First-principles data

wurtzite AlN with Ga on 8.33% of the cation sites and Gd on 8.33% of the cation sites, stress-free, one quasi-random Al40Ga4Gd4N48 cell, lowest unconstrained path found for polarization reversal in 48 formula units
functional: r²SCAN+rVV10
remark: not checked against measurements
ferroelectric switching energy barrier: 78.1 meV per formula unit

wurtzite AlN with Sr on 4.17% of the cation sites and Ge on 4.17% of the cation sites, stress-free, one quasi-random Al44Sr2Ge2N48 cell, lowest unconstrained path found for polarization reversal in 48 formula units
functional: HSE06 on r²SCAN+rVV10 geometries
remark: not checked against measurements
ferroelectric switching energy barrier: 83.4 meV per formula unit

hexagonal wurtzite AlN having Ca on 6.25% of its cation sites and compensating vacancies on 2.08% of its N sites, stress-free, one quasi-random Al45Ca3N47 cell, lowest unconstrained path found for polarization reversal in 48 formula units
functional: HSE06 on r²SCAN+rVV10 geometries
remark: not checked against measurements
ferroelectric switching energy barrier: 71.9 meV per formula unit

Be-Ti co-doped wurtzite AlN with 4.17% Be and 4.17% Ti on the cation sites, stress-free, one quasi-random Al44Be2Ti2N48 cell, uniform polarization reversal through the layered hexagonal structure
functional: r2SCAN meta-GGA
remark: not checked against measurements
ferroelectric switching energy barrier: 205.0 meV per formula unit
energy of the polarization-reversed state with respect to the starting state, for a fixed dopant arrangement: 0.0 meV per formula unit
Ps along c (ΔP/2): 134.0 μC/cm²

As-doped wurtzite Al0.67Sc0.33N (4.17% anion substitution), stress-free, one quasi-random Al32Sc16N46As2 cell, uniform polarization reversal through the layered hexagonal structure
functional: r²SCAN+rVV10
remark: not checked against measurements
ferroelectric switching energy barrier: 152.7 meV per formula unit
energy of the polarization-reversed state with respect to the starting state, for a fixed dopant arrangement: 3.2 meV per formula unit
Ps along c (ΔP/2): 110.1 μC/cm²

S-doped wurtzite ZnO (2.08% anion substitution), stress-free, Zn48O47S cell, lowest unconstrained path found for polarization reversal in 48 formula units
functional: r2SCAN meta-GGA
remark: not checked against measurements
ferroelectric switching energy barrier: 58.1 meV per formula unit

Sc,H-codoped polar orthorhombic HfO2 (Pca2₁) with Sc on 3.12% of cation sites and H on 1.56% of anion sites, stress-free, one quasi-random Hf31ScO63H cell, uniform polarization reversal with the polar and spacer layers swapping roles
functional: DFT (PBEsol)
remark: not checked against measurements; another path to the same state is lower
ferroelectric switching energy barrier: 94.8 meV per formula unit

nitrogen-doped polar orthorhombic ZrO2 (space group Pca2_1), N on 3.12% of anion sites, compensating V_O on 1.56% of O sites, (111) film at +2% biaxial strain, Zr32O61N2 cell, lowest unconstrained path found for polarization reversal in 32 formula units
functional: DFT (PBEsol)
remark: not checked against measurements; its saddle is one of uniform reversal
ferroelectric switching energy barrier: 17.9 meV per formula unit